Computed values

Q: What does ωB97M-V//r2SCAN+rVV10 give for the etch reaction ScF3(s) + 3 HBr(g) → ScBr3(g) + 3 HF(g) of bulk solid ScF$_{3}$ in Pm-3m (remark: only r2SCAN+rVV10 has a lab check's verdict)?
A: The overall reaction energy per atom removed is 4.14 eV.

Task: estimate the DFT-LDA result for a (001) TiO$_{2}$/SiO$_{2}$ SL (anatase) (2 and 2 cation planes in turn, stress-free, space group P21/m, the ideal anatase cell's axes a ≤ b, single domain at 0 K and fixed strain) (remark: the same calculation in r2SCAN+rVV10 missed its lab check).
Answer: lowest principal static permittivity 10.2, middle principal static permittivity 14.8 and highest principal static permittivity 15.9

Task: estimate the RPBE//rev-vdW-DF2 result for the H-transfer step from adsorbed CCCHO to the Cu(111) surface, CCCHO* → CCCO* + H*.
Answer: activation barrier from the adsorbed reactant 1.02 eV

Task: estimate the r2SCAN-D4//PBE0-D3(BJ) result for the gas-phase reaction Ga(CH2tBu)Cl2 → GaCl2 + CH2tBu (remark: not checked against measurements).
Answer: bond dissociation enthalpy at 298 K 281.8 kJ/mol

Q: What does scalar-relativistic PBE0 give for an isolated system of one neutral boron atom and one neutral neon atom (energies in the center-of-mass system, collision at zero impact parameter, lowest state found) (remark: not checked against measurements)?
A: The distance of closest approach (at 1 eV) is 1.715 Å, the distance of closest approach (at 3 eV) is 1.328 Å, the distance of closest approach (at 10 eV) is 1.003 Å, the distance of closest approach (at 30 eV) is 0.786 Å, the distance of closest approach (at 100 eV) is 0.577 Å and the distance of closest approach (at 300 eV) is 0.4003 Å.

Task: estimate the (RPA+rSE)@PBEsol//r2SCAN+rVV10 result for the reaction O(surface) + 2 HBr(g) → 2 Br(surface) + H2O(g) on Br-substituted m-HfO$_{2}$($\bar{1}$11), initially bare, with 1.5 O per nm² removed and 2 Br added for each (surface area of 1.31 nm² per cell) (remark: not checked against measurements; rSE may overbind here).
Answer: mean reaction energy (from zero up to this coverage) -2.23 eV

Task: estimate the r2SCAN meta-GGA result for an iron-on-silicon substitution in α-Si$_{3}$N$_{4}$ in P31c (substitutional on Wyckoff letter c (multiplicity 6), nitrogen coordination number 4, mean neighbour distance 1.74 Å).
Answer: local moment on the Fe atom (charge -1, in its PAW sphere) 3.91 μB and local moment on the Fe atom (charge -2, in its PAW sphere) 3.43 μB

Q: What does ωB97M-V//ωB97X-D3(BJ) give for gaseous CH3CH2CH2CHOH (remark: not checked against measurements; the ion is at best metastable)?
A: The adiabatic electron affinity is -0.11 eV.